DFT results

Task: estimate the r2SCAN molecular dynamics result for the recoil ejection of OH from the surface of GaAs(110) with a single OH on each outermost Ga and a single H on each outermost As (one run with OH recoiling as a unit at an initial 4.743 eV along the outward normal, bound to the surface by 1 O–Ga bond, its O starting 0.49 Å below the uppermost atom, 1.35 nm² supercell at 0 K).
Answer: force on OH at 7.62 fs (positive back toward the surface) 2.86 eV/Å, force on OH at 16.37 fs (positive back toward the surface) 2.42 eV/Å, force on OH at 26.87 fs (positive back toward the surface) 1.79 eV/Å, force on OH at 41.87 fs (positive back toward the surface) 0.74 eV/Å, force on OH at 59.87 fs (positive back toward the surface) 0.46 eV/Å and force on OH at 80.87 fs (positive back toward the surface) 0.22 eV/Å

Q: What does r2SCAN molecular dynamics give for the recoil ejection of OH from the surface of 2×1 reconstructed Si0.5Ge0.5(100) surface, each dimer atom bearing one H, with O added at a density of 19.6 per square nanometre (one run with OH recoiling as a unit at an initial 7.25 eV along the outward normal, bound to the surface by 1 O–Si bond, its O starting 1.43 Å below the uppermost atom, 1.22 nm² supercell at 0 K)?
A: The force on OH at 6.19 fs (positive back toward the surface) is 4.71 eV/Å, the force on OH at 13.62 fs (positive back toward the surface) is 3.80 eV/Å, the force on OH at 22.49 fs (positive back toward the surface) is 2.62 eV/Å, the force on OH at 35.99 fs (positive back toward the surface) is 1.00 eV/Å, the force on OH at 51.88 fs (positive back toward the surface) is 0.52 eV/Å and the force on OH at 72.88 fs (positive back toward the surface) is 0.20 eV/Å.